| compound | case | method | remark | quadrupole coupling C_Q of ¹⁷O [MHz] |
|---|---|---|---|---|
| amorphous In-Ga-Zn-O (In:Ga:Zn = 1:3:2) | O atom (bonded to 1 In, 1 Ga and 2 Zn; 2.98 Å from the defect) at an O vacancy holding two H (charge 0; as two H on metals; the missing O was bonded to 1 Ga and 3 Zn; nearest metals Ga at 1.8 Å, Zn at 2.0 Å, Zn at 2.2 Å, Zn at 2.2 Å and Ga at 3.0 Å) | LAK on r2SCAN geometries | such values missed their lab check; a learned potential made the glass | -2.62 |